r2SCAN meta-GGA predicts that PdIrNi4 [P4/mmm] has a formation enthalpy of 0.06 eV atom⁻¹.

r2SCAN+rVV10 gives nissonite (Cu2Mg2(PO4)2(OH)2·5H2O) a formation enthalpy of -1.63 eV atom⁻¹.

r2SCAN meta-GGA gives Ga2Pd3La [P6/mmm] a formation enthalpy of -0.84 eV atom⁻¹.

r2SCAN meta-GGA gives YbGeTeO6 [P312] a formation enthalpy of -1.96 eV atom⁻¹.

r2SCAN meta-GGA predicts that LiCrHfS4 [Imma] has a formation enthalpy of -1.51 eV atom⁻¹.

r2SCAN meta-GGA predicts that Ru6Nb7B8 [P6/m] has a formation enthalpy of -0.67 eV atom⁻¹.

r2SCAN meta-GGA predicts that Al2InPt5Ca2 [P4/mbm] has a formation enthalpy of -0.94 eV atom⁻¹.

r2SCAN+rVV10 predicts that CdMgCs2As2 [P-4m2] has a formation enthalpy of -0.72 eV atom⁻¹.

r2SCAN+rVV10 predicts that UTbPb2S6 [R3] has a formation enthalpy of -1.38 eV atom⁻¹.

r2SCAN meta-GGA gives Sn2Ca6NF [Fm-3m] a formation enthalpy of -1.44 eV atom⁻¹.

r2SCAN meta-GGA gives InRh4Mg5 [P4/mmm] a formation enthalpy of -0.43 eV atom⁻¹.

r2SCAN meta-GGA gives CuNi4S8 [F-43m] a formation enthalpy of -0.38 eV atom⁻¹.

r2SCAN meta-GGA predicts that SnPd4Sc5 [P4/mmm] has a formation enthalpy of -0.84 eV atom⁻¹.

r2SCAN meta-GGA predicts that Sn2PtNiLa [P4/nmm] has a formation enthalpy of -0.77 eV atom⁻¹.

r2SCAN meta-GGA predicts that Al2TiSc [P4/mmm] has a formation enthalpy of -0.44 eV atom⁻¹.

r2SCAN meta-GGA gives Zn4CsSbO7 [P63mc] a formation enthalpy of -1.67 eV atom⁻¹.

r2SCAN meta-GGA predicts that CeBaNa2F8 [I-4m2] has a formation enthalpy of -3.72 eV atom⁻¹.

r2SCAN meta-GGA gives Pd5CaSb3 [Cmcm] a formation enthalpy of -0.59 eV atom⁻¹.

r2SCAN meta-GGA predicts that Al2GaPt2NiTi3 [Amm2] has a formation enthalpy of -0.84 eV atom⁻¹.

r2SCAN+rVV10 predicts that SmNdTl2Se4 [P2/m] has a formation enthalpy of -1.59 eV atom⁻¹.

r2SCAN+rVV10 gives C11H16O8 [P21] a formation enthalpy of -0.49 eV atom⁻¹.

r2SCAN meta-GGA gives GaMgSc2N [P4/mmm] a formation enthalpy of -1.08 eV atom⁻¹.

r2SCAN+U gives FeVO3 [P21/c] a formation enthalpy of -2.08 eV atom⁻¹.

r2SCAN meta-GGA gives NpLiNaS3 [P21/m] a formation enthalpy of -1.70 eV atom⁻¹.